Simulation summary

With r2SCAN+rVV10, we obtain for the etch step *RuOCl2 + *Cl → RuOCl3(g) (the Ru is an adatom, and takes Cl from the terrace) on Ru(0001) whose terrace holds 4.0 Cl atoms per nm² (cell area 1.01 nm²) (remark: not checked against measurements) an E_rxn to the adsorbed product state of 0.42 eV and a reaction energy with the product kept adsorbed in its lowest-energy geometry found of -0.07 eV.
With rev-vdW-DF2, we obtain for the reaction Mo(acac)* → Mo(CH3C(O)CC(CH3)O)* + H* on Mo(110) (acac: acetylacetonate) (remark: this method puts whole depositions too far uphill) a reaction energy with each species adsorbed separately of -0.36 eV.